Simulation summary

Crystal & Symmetry & Case & Method & Remark & Result \\
\hline
TiVCN & R3m & neutral H interstitial, 28-atom cell & optB86b-vdW & - & DOS within ~0.4 eV of E$_{F}$ 0.437 states/eV per atom \\
Hf$_{2}$Zr$_{3}$N$_{5}$ & Immm & - & LDA & - & DOS within ~0.4 eV of E$_{F}$ 0.301 states/eV per atom \\
Co$_{3}$NiSi$_{8}$ & Fmmm & $\mathrm{Fe_{Co}}$ (site 2 of 2), sublattice concentration 1/6 & RPBE & - & DOS within ~0.4 eV of E$_{F}$ 0.329 states/eV per atom \\
WTiC$_{2}$ & P$\bar{6}$m2 & - & PBE & - & DOS within ~0.4 eV of E$_{F}$ 0.385 states/eV per atom \\
Co3Ge2SeS & R3m & - & PBE & - & DOS within ~0.4 eV of E$_{F}$ 0.611 states/eV per atom \\
IrTe$_{2}$ & C2/m & biaxially strained by +0.75% in the (11$\bar{2}$0) plane & optB88-vdW & - & DOS within ~0.4 eV of E$_{F}$ 0.576 states/eV per atom \\
TiTaNbO$_{6}$ & C2/m & - & r²SCAN & - & DOS within ~0.4 eV of E$_{F}$ 0.262 states/eV per atom \\
CSi$_{3}$ & P3m1 & - & GFN1-xTB (tight binding) & - & DOS within ~0.4 eV of E$_{F}$ 0.101 states/eV per atom \\
SnWTe$_{4}$ & P$\bar{6}$m2 & - & optB88-vdW & - & DOS within ~0.4 eV of E$_{F}$ 0.406 states/eV per atom \\
ZrCu5 & F-43m & neutral Zr vacancy, 24-atom cell & PBEsol & - & DOS within ~0.4 eV of E$_{F}$ 0.467 states/eV per atom \\
AuCu$_{3}$ & P$\bar{6}$m2 & - & SCAN & - & DOS within ~0.4 eV of E$_{F}$ 0.301 states/eV per atom \\
ThSi$_{2}$ & I4$_{1}$/amd & - & r2SCAN+SOC & - & DOS within ~0.4 eV of E$_{F}$ 0.630 states/eV per atom \\
NbWSe$_{2}$Te$_{2}$ & P$\bar{6}$m2 & neutral $\mathrm{Cu_{i}}$, 24-atom supercell & r²SCAN & doubtful & DOS within ~0.4 eV of E$_{F}$ 0.319 states/eV per atom \\
NbReSi & P$\bar{6}$2m & - & PBE & - & DOS within ~0.4 eV of E$_{F}$ 0.587 states/eV per atom \\
TaWS2Se2 & P3m1 & N substituting for S (next to 3 Ta), 1 in 8 & PBE+D3(BJ) & doubtful & DOS within ~0.4 eV of E$_{F}$ 0.340 states/eV per atom \\
NiCu$_{2}$Al$_{3}$ & P2/m & - & PBE & - & DOS within ~0.4 eV of E$_{F}$ 0.220 states/eV per atom \\
MnP-type PdGe & Pnma & - & PW91 & - & DOS within ~0.4 eV of E$_{F}$ 0.300 states/eV per atom \\
TiNbSi$_{4}$ & F222 & $\mathrm{Zr_{Ti}}$, sublattice concentration 1/6 & PBE & - & DOS within ~0.4 eV of E$_{F}$ 0.267 states/eV per atom \\
TaWO4 & Cmmm & Br substituting for O (next to 2 Ta and 1 W), 6.25% Br & PBEsol & doubtful: a reported test of magnetic order or of stability may not show what is said of it & DOS within ~0.4 eV of E$_{F}$ 0.498 states/eV per atom \\
R8 Ge & R-3 & - & r²SCAN & - & DOS within ~0.4 eV of E$_{F}$ 0.094 states/eV per atom \\
Zr$_{6}$AlSn & Pm$\bar{3}$ & - & PBEsol & - & DOS within ~0.4 eV of E$_{F}$ 1.192 states/eV per atom \\
SrCu$_{2}$Sb$_{2}$ & P4/nmm & - & r²SCAN & - & DOS within ~0.4 eV of E$_{F}$ 0.274 states/eV per atom \\
HfTiN2 & P4/mmm & - & PBE & - & DOS within ~0.4 eV of E$_{F}$ 0.414 states/eV per atom \\
LaMn2Li3 & P6/mmm & Y substituting for La, 1 in 6 & vdW-DF-C09 & - & DOS within ~0.4 eV of E$_{F}$ 0.835 states/eV per atom; total spin magnetic moment of the cell 0.051 μB; largest atomic spin magnetic moment 3.430 μB \\
W2MoVS8 & Pmm2 & Re substituting for W (site 1 of 2), 1 in 4 & PBE & - & DOS within ~0.4 eV of E$_{F}$ 0.223 states/eV per atom \\
TiTaC$_{2}$ & R$\bar{3}$m & $\mathrm{S_{C}}$, 12.5% S doping & r²SCAN & - & DOS within ~0.4 eV of E$_{F}$ 0.277 states/eV per atom \\
ThNi & Pnma & Cu substituting for Ni (site 2 of 2), 1 in 16 & r2SCAN+rVV10 & - & DOS within ~0.4 eV of E$_{F}$ 0.867 states/eV per atom \\
RuIr$_{3}$O$_{8}$ & Cmmm & - & PBEsol & - & DOS within ~0.4 eV of E$_{F}$ 0.469 states/eV per atom \\
Sr$_{2}$Mg$_{3}$InAg$_{2}$ & I4mm & - & PBEsol & - & DOS within ~0.4 eV of E$_{F}$ 0.547 states/eV per atom \\
FeI$_{2}$ & - & $\mathrm{Ga_{Fe}}$ in a sheet, 14.3% Ga-doped, at an in-plane biaxial strain of +0.5% & PW91 & not the ground state; doubtful: the average over energy may be far from the value at the Fermi level itself, and can even change the other way & DOS within ~0.4 eV of E$_{F}$ 0.827 states/eV per atom \\
In$_{2}$Ga$_{4}$AsSb$_{5}$ & Pm & neutral $\mathrm{V_{Sb}}$ (site 2 of 5), 24-atom supercell & LDA & - & DOS within ~0.4 eV of E$_{F}$ 0.176 states/eV per atom \\
TiMo$_{3}$N$_{4}$ & P$\bar{6}$m2 & $\mathrm{Bi_{Mo}}$ (site 2 of 2), sublattice concentration 1/12 & PBE & - & DOS within ~0.4 eV of E$_{F}$ 0.427 states/eV per atom \\